First-principles data

rev-vdW-DF2 predicts that orthorhombic trifluoromethyl iodide (CIF3) (Cmc21, no. 36) (-1.5% biaxial strain in the (010) plane) has a volume of 19.9 Å³ per atom. r2SCAN meta-GGA predicts that K2TlBr3 (Immm) has an electron effective mass of 0.53 electron masses. DFT-LDA predicts that orthorhombic indium(III) antimonide (InSb) (Cmcm, no. 63) has a density of states within about 0.4 eV of the Fermi level of 0.419 states/eV per atom. DFT (PBEsol) gives cubic NbCoCu4 (F-43m, no. 216) a Poisson's ratio (Hill average) of 0.327, a longitudinal speed of sound in a polycrystal of 5.717 km/s, a transverse speed of sound in a polycrystal of 2.897 km/s and an elastic Debye temperature of 420.9 K.